First-principles data

Y$_{4}$TaN$_{5}$ [No. 79]
functional: r2SCAN meta-GGA
ρ: 7.36 g/cm³
signed distance to the hull of all other phases (positive above): 63 meV atom⁻¹
atomisation energy per atom: 6.61 eV atom⁻¹
DOS at the Fermi level: 0.22 per eV per atom

Ni$_{6}$GeO$_{8}$ [No. 65]
functional: r2SCAN+U+rVV10
ρ: 6.45 g/cm³

Ir3Ge2Te [P21/c]
functional: r2SCAN+rVV10
ρ: 13.88 g/cm³
signed distance to the hull of all other phases (positive above): 97 meV atom⁻¹
atomisation energy per atom: 5.77 eV atom⁻¹
DOS at the Fermi level: 0.27 per eV per atom

tolovkite (IrSbS)
functional: r2SCAN+rVV10
ρ: 10.37 g/cm³
signed distance to the hull of all other phases (positive above): -119 meV atom⁻¹
atomisation energy per atom: 5.09 eV atom⁻¹
expt.: density = 10.5 g/cm³ (tolovkite)

MgScZr$_{2}$N$_{4}$ [No. 123]
functional: r2SCAN meta-GGA
ρ: 5.56 g/cm³
signed distance to the hull of all other phases (positive above): -1 meV atom⁻¹
atomisation energy per atom: 6.40 eV atom⁻¹
DOS at the Fermi level: 0.12 per eV per atom

Ta2O3(SeO3)2 [C2/m]
functional: r2SCAN+D4
ρ: 5.37 g/cm³
signed distance to the hull of all other phases (positive above): 17 meV atom⁻¹

Zr$_{3}$Se$_{2}$S [No. 189]
functional: r2SCAN+rVV10
ρ: 6.67 g/cm³
atomisation energy per atom: 6.07 eV atom⁻¹
DOS at the Fermi level: 0.076 per eV per atom

Tl$_{3}$CuIn$_{4}$Se$_{8}$ [No. 4]
functional: r2SCAN+rVV10
ρ: 6.61 g/cm³
atomisation energy per atom: 3.29 eV atom⁻¹

Na$_{2}$YO$_{2}$ [No. 164]
functional: r2SCAN+rVV10
ρ: 3.16 g/cm³
signed distance to the hull of all other phases (positive above): 45 meV atom⁻¹
atomisation energy per atom: 4.89 eV atom⁻¹
DOS at the Fermi level: 0.09 per eV per atom

pyrite-type germanium dioxide
functional: r2SCAN meta-GGA
ρ: 6.72 g/cm³
signed distance to the hull of all other phases (positive above): 238 meV atom⁻¹
atomisation energy per atom: 4.77 eV atom⁻¹
expt.: GeO2 (phase not stated): cohesive energy = 340.9 kcal/mol (atomization energy per formula unit); GeO2 (tetragonal, P42/mnm): density = 6.239 g/cm³ (298 K)

Cu$_{2}$HgO$_{2}$ [No. 92]
functional: r2SCAN+U
ρ: 8.64 g/cm³
signed distance to the hull of all other phases (positive above): 128 meV atom⁻¹

CoScI [No. 216]
functional: r2SCAN meta-GGA
ρ: 6.63 g/cm³
signed distance to the hull of all other phases (positive above): 932 meV atom⁻¹
atomisation energy per atom: 3.22 eV atom⁻¹
DOS at the Fermi level: 0.82 per eV per atom

PtSeS [P3m1]
functional: r2SCAN+rVV10
ρ: 8.55 g/cm³
signed distance to the hull of all other phases (positive above): 11 meV atom⁻¹
atomisation energy per atom: 4.37 eV atom⁻¹

Ga$_{2}$Ti$_{3}$V$_{2}$O$_{12}$ [No. 12]
functional: r2SCAN+U
ρ: 3.90 g/cm³
signed distance to the hull of all other phases (positive above): 54 meV atom⁻¹

ordered PbHf$_{0.5}$Ti$_{0.5}$O$_{3}$ [No. 14]
functional: r2SCAN meta-GGA
ρ: 9.27 g/cm³
signed distance to the hull of all other phases (positive above): 30 meV atom⁻¹
atomisation energy per atom: 6.01 eV atom⁻¹

tantalum carbide [No. 194]
functional: r2SCAN+rVV10
ρ: 14.39 g/cm³
signed distance to the hull of all other phases (positive above): 20 meV atom⁻¹
atomisation energy per atom: 8.73 eV atom⁻¹
DOS at the Fermi level: 0.25 per eV per atom
expt.: TaC (Fm-3m): density = 14.1 g/cm³; TaC (NaCl-type, Fm-3m): cohesive energy = 8.485 eV per atom

In$_{2}$N [No. 164]
functional: r2SCAN meta-GGA
ρ: 6.76 g/cm³
signed distance to the hull of all other phases (positive above): 184 meV atom⁻¹
atomisation energy per atom: 3.08 eV atom⁻¹
DOS at the Fermi level: 0.21 per eV per atom

Tl2LaSbS4 [P1], no spin
functional: r2SCAN+rVV10
ρ: 6.33 g/cm³
atomisation energy per atom: 4.01 eV atom⁻¹

CoAl5(BO3)6 [P321]
functional: r2SCAN meta-GGA
ρ: 3.83 g/cm³
signed distance to the hull of all other phases (positive above): 12 meV atom⁻¹
atomisation energy per atom: 6.48 eV atom⁻¹

copper titanate [No. 9]
functional: r2SCAN+U
ρ: 5.16 g/cm³
signed distance to the hull of all other phases (positive above): 77 meV atom⁻¹

La$_{4}$ON$_{2}$ [No. 166]
functional: vdW-DF3-opt2
ρ: 6.86 g/cm³
signed distance to the hull of all other phases (positive above): 26 meV atom⁻¹
DOS at the Fermi level: 0.71 per eV per atom

YTaRu4Sn2 [R-3m]
functional: r2SCAN meta-GGA
ρ: 11.30 g/cm³
atomisation energy per atom: 5.95 eV atom⁻¹
DOS at the Fermi level: 0.03 per eV per atom

Li$_{4}$ReO$_{5}$ [No. 87]
functional: r2SCAN meta-GGA
ρ: 5.65 g/cm³
signed distance to the hull of all other phases (positive above): 33 meV atom⁻¹
atomisation energy per atom: 4.88 eV atom⁻¹
DOS at the Fermi level: 0.10 per eV per atom

Pt3S2 [Cmmm]
functional: r2SCAN+rVV10
ρ: 12.29 g/cm³
signed distance to the hull of all other phases (positive above): 307 meV atom⁻¹
atomisation energy per atom: 5.01 eV atom⁻¹
DOS at the Fermi level: 0.56 per eV per atom